Simulation summary

The nearest metal to an H on metal at an O vacancy holding two H (charge +2) in amorphous InGaZnO4 of low density (5.24 g/cm³) was studied in LAK ΔSCF on r2SCAN geometries (remark: not checked against measurements; a learned potential made the glass; without the cell's charged background, about 0.2 eV higher per unit of positive charge; some sites include a lasting rearrangement of the glass), where its core-level Ga 2p binding-energy shift (relative to its element's mean in the defect-free film, mean over 6 sites where that is Ga) equals 0.33 eV, its core-level Ga 2p binding-energy shift (relative to its element's mean in the defect-free film, lowest of 6 sites where that is Ga) equals 0.15 eV and its core-level Ga 2p binding-energy shift (relative to its element's mean in the defect-free film, highest of 6 sites where that is Ga) equals 0.48 eV.